{"compound": "RbK2Na6Sb3", "space_group": "P-3m1", "method": "an optimally tuned hybrid (PBE-based)", "tuned amount of Fock exchange in the short range [%]": 40.7, "WF spread Ω for the orbital used to tune the hybrid [Å²]": 3.96}
{"compound": "CsPbBSe3", "space_group": "P2_13", "method": "an optimally tuned hybrid (PBE-based)", "tuned amount of Fock exchange in the short range [%]": 30.0, "WF spread Ω for the orbital used to tune the hybrid [Å²]": 2.78}
{"compound": "RbPO3", "space_group": "P2_1/c", "method": "an optimally tuned hybrid (PBE-based)", "tuned amount of Fock exchange in the short range [%]": 37.3, "WF spread Ω for the orbital used to tune the hybrid [Å²]": 1.22}
{"compound": "Y2MgSnO6", "space_group": "P2_1/c", "method": "an optimally tuned hybrid (PBE-based)", "tuned amount of Fock exchange in the short range [%]": 27.4, "WF spread Ω for the orbital used to tune the hybrid [Å²]": 1.10}
{"compound": "Sr3PbTe4", "space_group": "Pm-3m", "method": "an optimally tuned hybrid (PBE-based)", "tuned amount of Fock exchange in the short range [%]": 33.8, "WF spread Ω for the orbital used to tune the hybrid [Å²]": 4.77}
{"compound": "orthorhombic SrPbO3", "space_group": "Pnma", "method": "an optimally tuned hybrid (PBE-based)", "tuned amount of Fock exchange in the short range [%]": 18.5, "WF spread Ω for the orbital used to tune the hybrid [Å²]": 1.20}
{"compound": "Y2Zr2O2N2I3F", "space_group": "Pmmn", "method": "an optimally tuned hybrid (PBE-based)", "tuned amount of Fock exchange in the short range [%]": 44.7, "WF spread Ω for the orbital used to tune the hybrid [Å²]": 2.38}
{"compound": "BiAlO3", "space_group": "Cm", "method": "an optimally tuned hybrid (PBE-based)", "tuned amount of Fock exchange in the short range [%]": 22.1, "WF spread Ω for the orbital used to tune the hybrid [Å²]": 1.77}
{"compound": "CsCl-type CsI", "space_group": "Pm-3m", "method": "an optimally tuned hybrid (PBE-based)", "tuned amount of Fock exchange in the short range [%]": 49.9, "WF spread Ω for the orbital used to tune the hybrid [Å²]": 2.83}
{"compound": "alpha-As2Te3", "method": "an optimally tuned hybrid (PBE-based)", "tuned amount of Fock exchange in the short range [%]": 18.7, "WF spread Ω for the orbital used to tune the hybrid [Å²]": 5.47}
{"compound": "Sb2Si3S6", "space_group": "P-1", "method": "an optimally tuned hybrid (PBE-based)", "tuned amount of Fock exchange in the short range [%]": 24.5, "WF spread Ω for the orbital used to tune the hybrid [Å²]": 2.74}